Computed values

Q: What does transition-state theory on rev-vdW-DF2//r2SCAN+rVV10 (no better than guessing on published processes) give for the initial uptake of HfCl4 after the inhibitor trimethoxy(phenyl)silane (100 Pa; a full layer wherever it stays) on W(110) (bare) against a-Si₃N₄ terminated by NH₂ at 4.3 per nm² and NH at 4.3 per nm² (under 10 Pa of precursor) (remark: this method missed its lab check on sticking probabilities; first steps on ideal surfaces, not a film's selectivity; one patch of a glass that a learned potential made; the slab has a lower form; this approach missed its lab check on selectivity; uptake on Si3N4 may be too high; uptake on W(110) may be too high)?
A: The log10 of the ratio of the uptake rate on W(110) to that on Si₃N₄ at 150 °C is 0.0 and the log10 of the ratio of the uptake rate on W(110) to that on Si₃N₄ at 250 °C is 0.0.

Q: What does r2SCAN+rVV10 give for the reaction Si-O + HCl → Si-Cl + H-O of one molecule with one Si-O bond in amorphous SiO2 with one OH group to six Si (modelled as Si36O75H6) (at one 1.6 Å bond picked as typical, with the attacked Si bonded to 4 O, and the leaving O to 2 Si at an angle of 150° to the bond, at the transition state) (remark: the glass is a bond-switching model)?
A: The net atomic charge on the attacked Si (Bader) is 3.21 e, the Bader charge on the leaving O atom is -1.53 e, the Bader charge q of the Cl from the incoming molecule is -0.72 e and the Bader charge of the transferred hydrogen is 0.64 e.

Task: estimate the HSE06 on r2SCAN+rVV10 geometries result for tetragonal (P42/nmc) ZrO2 with Y on 12.5% of the cation sites and compensating vacancies on 3.12% of the O sites, with the dopants filling adjacent cation planes in turn, normal to the polar phase's a axis (unstrained Zr₂₈Y₄O₆₂ supercell) (remark: not checked against measurements; the polar phase is strongly distorted).
Answer: offset of the highest occupied level from that of the polar Pca2_1 phase, aligned at the anions -0.06 eV and CBM relative to the polar Pca21 phase's CBM, anion-aligned 0.17 eV

Task: estimate the ωB97M-V/C-PCM//B3LYP-D4 result for the aqueous cleavage of the In-N bond of InCl2(H2O)-NH2 (a cluster model of InN) by H3PO4 (3 further explicit waters, etchant at 1 mol/L, a path on which the metal first binds the new group) (remark: this method missed its lab check; includes the metal's uptake of water; the metal may hold too few waters).
Answer: ΔG(separated reactants → reactant complex) at 25 °C -49.1 kJ mol⁻¹, first transition-state free energy referenced to the reactants at infinite separation (indium–oxygen bond formation, 25 °C) -13.1 kJ mol⁻¹, ΔG(INT) relative to isolated reactants (bond unbroken, new metal-bound group other than H₂O, T = 25 °C) -71.0 kJ mol⁻¹, relative free energy of TS2 at 25 °C (In-N cleavage, separated reactants taken as zero) -1.8 kJ mol⁻¹ and Gibbs energy ΔG of the post-reactive complex relative to the reactants at infinite separation (25 °C) -55.3 kJ mol⁻¹

Q: What does DFT-r2SCAN give for layered hexagonal GaN co-doped with 6.25 cat% Zn and 2.08 cat% Mo, held flat (stress-free, Ga₄₄Zn₃MoN₄₈ SQS supercell, one configuration) (remark: not checked against measurements)?
A: The a-axis lattice parameter is 3.308 Å and the c-axis length is 4.761 Å.

Q: What does RPBE give for Ti-doped Σ7 (21-30)[0001] symmetric tilt grain boundary of hcp Ru (0.61 nm² per solute atom) (remark: only its sign in r2SCAN was checked against measurements; the host has moments that may be an artifact)?
A: The ΔW_sep per solute atom (Rice-Wang), solute at the most stable site of either fracture surface, negative for embrittlement is 0.04 eV.

Task: estimate the HSE06 on r2SCAN geometries result for InP (F-43m) with Si on 3.12% of the In sites (6.1×10²⁰ cm⁻³) (periodic array of neutral dopants, at the undoped r2SCAN+rVV10 lattice, no spin-orbit coupling) (remark: not checked against measurements).
Answer: Fermi energy measured from the bottom of the conduction band for rigid filling of the undoped host bands with as many electrons 0.979 eV and D(E_F) for rigid bands of the pure host at matched electron density 3.7e+21 per eV per cm³

Task: estimate the r2SCAN-D4//ωB97X-D3(BJ) result for the gas-phase dissociative electron attachment e⁻ + InBr3(py) → InBr2(py)⁻ (as loosely held pieces) + Br (py: pyridine) (remark: not checked against measurements).
Answer: thermodynamic threshold (T = 0 K) 0.84 eV

Q: What does CCSD(T)//ωB97X-D3(BJ) give for the capture of a free electron by vapor-phase SiCl₃(NH₂) with dissociation to SiCl₃⁻ + NH₂ (remark: not checked against measurements)?
A: The thermodynamic threshold (T = 0 K) is 1.80 eV.

Q: What does r2SCAN-D4//ωB97X-D3(BJ) give for the appearance of I⁺ from gaseous MgI₂ under electron impact (co-products: MgI + 2 e⁻) (remark: not checked against measurements)?
A: The thermodynamic threshold (T = 0 K) is 13.72 eV.

Q: What does RPBE + transition-state theory with r2SCAN vibrations give for a native Ti interstitial in titanium trialuminide (I4/mmm) (D0_22 structure) (remark: the same calculation in r2SCAN missed its lab check on diffusion in compounds; its lowest form is Ti on Al's site plus Al interstitial)?
A: The log10 of the defect diffusivity in the basal plane in cm²/s at 300 °C is -16.8.

Q: What does LAK ΔSCF on r2SCAN geometries give for an O atom (bonded to 2 Hf at 1.99 Å with an angle of 109°; 2.0 Å from the defect's centre; 1.8 Å into the monoclinic HfO2(010) from the electrode's outer plane) at a W vacancy (in the electrode's outer plane) in a stack of metal-insulator-metal stack (monoclinic HfO₂(010), W(110) electrodes, O excess of 5.6 atoms/nm²) (remark: atoms' shifts narrowly missed their lab check; one small model of the interface)?
A: The O 1s binding energy shift with respect to the same atom without the defect is -0.48 eV.